First-principles data

wurtzite cadmium telluride [P63mc], under uniaxial strain of -1% in the [0001] direction
functional: CHGNet 0.3.0 (machine-learned potential)
lowest optical phonon at the zone centre (negative if imaginary): 20.11 cm⁻¹

tetragonal CaCo2Si2 [I4/mmm], biaxially strained by +2.4% in the (001) plane, cell otherwise fixed
functional: HSE06 hybrid DFT
lowest optical phonon at the zone centre (negative if imaginary): 198.6 cm⁻¹